1. cyclo[CH2CH2CH2CH2CH2CH]* + * → cyclo[CH2CH2CH2CH2CHCH]* + H* over Ir(211): harmonic transition-state theory on RPBE//rev-vdW-DF2 log10 of the forward rate constant in s⁻¹ (200 °C) 8.8, log10 of the forward rate constant in s⁻¹ (300 °C) 9.6, log10 of the forward rate constant in s⁻¹ (400 °C) 10.1, log10 of the backward rate constant in s⁻¹ (300 °C, per site at unit coverages) 3.8
2. surface decomposition of SiCl3OH* to SiCl2OH* + Cl* on the Si termination of tetragonal-phase MoSi2(112): harmonic transition-state theory on r2SCAN+rVV10//rev-vdW-DF2 (remark: the same calculation in rev-vdW-DF2 missed its lab check on barriers) log10 of the forward rate constant in s⁻¹ (200 °C) 4.4, log10 of the forward rate constant in s⁻¹ (300 °C) 5.7, log10 of the forward rate constant in s⁻¹ (400 °C) 6.6, log10 of the backward rate constant in s⁻¹ (300 °C, per site at unit coverages) -4.9, log10 of the reaction probability per collision from the gas (300 °C) -6.4
3. splitting of MoO2(CH3)F* into co-products MoO2F* and CH3* on the (110) face of molybdenum: harmonic transition-state theory on r2SCAN+rVV10//rev-vdW-DF2 (remark: the same calculation in rev-vdW-DF2 missed its lab check on barriers) log10 of the forward rate constant in s⁻¹ (200 °C) 10.8, log10 of the forward rate constant in s⁻¹ (300 °C) 11.2, log10 of the forward rate constant in s⁻¹ (400 °C) 11.5, log10 of the backward rate constant in s⁻¹ (300 °C, per site at unit coverages) 5.2
4. cyclo[C(CHCH)CHCHCHCHCH]* + * → cyclo[C(CHC)CHCHCHCHCH]* + H* over Ru(10-11): harmonic transition-state theory on r2SCAN+rVV10//rev-vdW-DF2 (remark: the same calculation in rev-vdW-DF2 missed its lab check on barriers) log10 of the forward rate constant in s⁻¹ (200 °C) 10.3, log10 of the forward rate constant in s⁻¹ (300 °C) 10.8, log10 of the forward rate constant in s⁻¹ (400 °C) 11.2, log10 of the backward rate constant in s⁻¹ (300 °C, per site at unit coverages) 5.5
5. SiH3SiH2SiH2* → SiH3SiH2* + SiH2* on Si-terminated NbSi2(10-12): harmonic transition-state theory on r2SCAN+rVV10//rev-vdW-DF2 (remark: the same calculation in rev-vdW-DF2 missed its lab check on barriers) log10 of the forward rate constant in s⁻¹ (200 °C) 9.3, log10 of the forward rate constant in s⁻¹ (300 °C) 10.1, log10 of the forward rate constant in s⁻¹ (400 °C) 10.7, log10 of the backward rate constant in s⁻¹ (300 °C, per site at unit coverages) 4.5
6. SiF3N(CH3)2* → N(CH3)2* + SiF3* on Si-terminated RhSi(011) (MnP type, lattice parameters b < a < c): harmonic transition-state theory on r2SCAN+rVV10//rev-vdW-DF2 (remark: the same calculation in rev-vdW-DF2 missed its lab check on barriers) log10 of the forward rate constant in s⁻¹ (200 °C) 10.2, log10 of the forward rate constant in s⁻¹ (300 °C) 10.5, log10 of the forward rate constant in s⁻¹ (400 °C) 10.8, log10 of the backward rate constant in s⁻¹ (300 °C, per site at unit coverages) 4.1, log10 of the reaction probability per collision from the gas (300 °C) 0.0
7. H loss from cyclo[CH2CH2CH2CHCH]* to the surface, giving cyclo[CH2CH2CHCHCH]* + H*, on Al/Co-terminated CoAl(110): harmonic transition-state theory on rev-vdW-DF2 (remark: this method missed its lab check on barriers) log10 of the forward rate constant in s⁻¹ (200 °C) 9.1, log10 of the forward rate constant in s⁻¹ (300 °C) 9.8, log10 of the forward rate constant in s⁻¹ (400 °C) 10.4, log10 of the backward rate constant in s⁻¹ (300 °C, per site at unit coverages) 6.7, log10 of the reaction probability per collision from the gas (300 °C) 0.0
8. the reaction AlH(CH3)Cl* → AlHCl* + CH3* on Al-terminated θ-CuAl2(001): harmonic transition-state theory on r2SCAN+rVV10//rev-vdW-DF2 (remark: the same calculation in rev-vdW-DF2 missed its lab check on barriers) log10 of the forward rate constant in s⁻¹ (200 °C) 6.5, log10 of the forward rate constant in s⁻¹ (300 °C) 7.4, log10 of the forward rate constant in s⁻¹ (400 °C) 8.1, log10 of the backward rate constant in s⁻¹ (300 °C, per site at unit coverages) 10.2, log10 of the reaction probability per collision from the gas (300 °C) 0.0
9. splitting of surface-bound SiCl3OC(CH3)(CHC(CH3)(O)) into surface-bound acac and SiCl3 fragments on the CoSi2(111) slab terminated by silicon, acac: acetylacetonate: harmonic transition-state theory on r2SCAN+rVV10//rev-vdW-DF2 (remark: the same calculation in rev-vdW-DF2 missed its lab check on barriers; a lower, chelated state may have been missed; DFT didn't follow the whole path) log10 of the forward rate constant in s⁻¹ (200 °C) -4.6, log10 of the forward rate constant in s⁻¹ (300 °C) -1.6, log10 of the forward rate constant in s⁻¹ (400 °C) 0.5
10. Rh(C2H4)2(acac)* → Rh(C2H4)2* + acac* on Rh(111), acac: acetylacetonate: harmonic transition-state theory on r2SCAN+rVV10//rev-vdW-DF2 (remark: the same calculation in rev-vdW-DF2 missed its lab check on barriers; it probably has a faster way to split; the slab's lower magnetic state isn't used) log10 of the forward rate constant in s⁻¹ (200 °C) 7.9, log10 of the forward rate constant in s⁻¹ (300 °C) 8.9, log10 of the forward rate constant in s⁻¹ (400 °C) 9.7, log10 of the backward rate constant in s⁻¹ (300 °C, per site at unit coverages) 7.0, log10 of the reaction probability per collision from the gas (300 °C) 0.0
11. the reaction WF6* + Si* → WF5* + SiF* on W(110): harmonic transition-state theory on RPBE//rev-vdW-DF2 (remark: an adsorbed state has a lower form, perhaps behind a barrier) log10 of the forward rate constant in s⁻¹ (200 °C, per site at unit coverages) 6.3, log10 of the forward rate constant in s⁻¹ (300 °C, per site at unit coverages) 7.5, log10 of the forward rate constant in s⁻¹ (400 °C, per site at unit coverages) 8.3
12. reaction Ni(CH2CHCH2)(Cp)* → Ni(cyclo[CCHCHCHCH])(CH2CHCH2)* + H* on Ni(111): harmonic transition-state theory on rev-vdW-DF2 (remark: this method missed its lab check on barriers) log10 of the forward rate constant in s⁻¹ (200 °C) 8.1, log10 of the forward rate constant in s⁻¹ (300 °C) 9.0, log10 of the forward rate constant in s⁻¹ (400 °C) 9.6, log10 of the backward rate constant in s⁻¹ (300 °C, per site at unit coverages) -6.0, log10 of the reaction probability per collision from the gas (300 °C) 0.0